[HSE06 hybrid DFT] tetragonal strontium titanium oxide, Ti-site Co (Co_Ti), charge +1, spin 1, about C1 symmetry, nucleus: O with 1 Co at 1.86 Å, 1 Ti at 2.11 Å and 3 Sr at 2.65 to 2.75 Å, 1.86 Å from the atom with the most spin (remark: a lower, rearranged state exists; some of the distortion may be the host's own): isotropic ¹⁷O hyperfine coupling a = -3.06 MHz, axial ¹⁷O hyperfine coupling b (A∥ = a + 2b) = 11.6 MHz, quadrupole coupling eQVzz/h of ¹⁷O = -10.5 MHz, field-gradient asymmetry η = 0.05, net spin on the atom (in its Voronoi cell) = -0.128 electrons, net s spin on the atom (in its PAW sphere) = -0.001 electrons
[HSE06 hybrid DFT] 3C-SiC [F-43m], Fe on Si's site, 3C polytype, charge +1, spin 1/2, about D2d symmetry, nucleus: C with 4 Si at 1.89 Å, 4.74 Å from the atom with the most spin, mean of 8 alike (remark: the ground state is unsure; may be spin-contaminated): principal ¹³C hyperfine value (smallest in size) = -0.83 MHz, principal ¹³C hyperfine value (middle in size) = -0.94 MHz, principal ¹³C hyperfine value (largest in size) = -4.35 MHz, core-polarization part of the isotropic ¹³C hyperfine coupling = 1.57 MHz
[r2SCAN meta-GGA] theta-aluminium oxide [C2/m], complex formed by Al-site Si and Al-site Si (Si_Al–Si_Al), in its lowest form at each charge (remark: not checked against measurements): relaxation volume (charge 0) = -1.6 Å³, slope of the formation energy with tensile biaxial strain in the (001) plane (charge 0) = 81 meV/%, slope of the formation energy with tensile strain under uniaxial stress along [100] (charge 0) = -78 meV/%
[RPBE on r2SCAN geometries] hafnium [P6₃/mmc], F interstitial at the (0001) I2 stacking fault (remark: not checked against measurements): segregation energy (on the lowest site in the fault, negative if bound) = -0.167 eV
[RPBE//r2SCAN+rVV10] adsorbate-free Ge(001)-(2×1), reaction PH3(g) → PH2* + H* (dissociative adsorption; PH2 goes to the B atom and H to the Ge atom) at the two atoms of one dimer (bare Ge and bare B), 2.56 nm² cell (remark: r2SCAN+rVV10 missed its lab check on barriers): activation barrier (from the adsorbed state) = 0.85 eV, transition-state energy (relative to the separated reactants) = 0.07 eV, reverse barrier = 0.94 eV
[r2SCAN with semicore states] a-Ga-Zn-O (cation ratio Ga:Zn = 1:2), Zn atom (bonded to 5 O at 1.97 to 2.34 Å), defect-free, quenched sample 4 (remark: such values missed their lab check; a learned potential made the glass): quadrupole coupling C_Q of ⁶⁷Zn = 11.3 MHz
[r2SCAN on HSE06 geometries] zincite (zinc(II) oxide), complex formed by a Zn-site vacancy and Zn-site Li (V_Zn–Li_Zn), charge -1, spin 1, about C1 symmetry, nucleus: Zn with 4 O at 1.90 to 2.02 Å, 3.92 Å from the atom with the most spin: quadrupole coupling eQVzz/h of ⁶⁷Zn = 17.9 MHz, net spin on the atom (in its Voronoi cell) = 0.011 electrons
[HSE06 on r2SCAN+rVV10 geometries] antipolar orthorhombic (Pbca) ZrO2 with N on 3.12% of the anion sites and F on 3.12% of the anion sites, stress-free, Zr32O60N2F2 cell (remark: not checked against measurements): energy relative to the polar Pca21 phase = -9.2 meV per formula unit